DFT results

## bare Mo(110) versus amorphous Si₃N₄ with 4.3 NH₂ and 4.3 NH per nm², initial uptake of MoCl5 after the inhibitor CF3COOH (100 Pa; a layer with a one-molecule gap in each cell wherever it stays), partial pressure of the precursor: 10 Pa
transition-state theory on optB88-vdW//r2SCAN+rVV10 (no better than guessing on published processes) results
remark: r2SCAN+rVV10 missed its lab check on sticking probabilities; first steps on ideal surfaces, not a film's selectivity; one patch of a glass that a learned potential made; the limits are for a further step that takes 1 s or no time; the slab has a lower form; this approach missed its lab check on selectivity; uptake on Mo(110) is rough; uptake on Si3N4 is rough
lower limit of log10 of the uptake rate on Mo(110) over that on Si3N4 (250 °C): 2.4
lower limit of log10 of the uptake rate on Mo(110) over that on Si3N4 (400 °C): -1.0
upper limit of log10 of the uptake rate on Mo(110) over that on Si3N4 (250 °C): 5.7
upper limit of log10 of the uptake rate on Mo(110) over that on Si3N4 (400 °C): 5.5